DFT results

Q: What does MACE-MPA-0 (machine-learned potential) give for Sr6ZnBi2 (10-10) [P-62m] (7.6 Å film)?
A: The surface energy is 0.37 J/m2.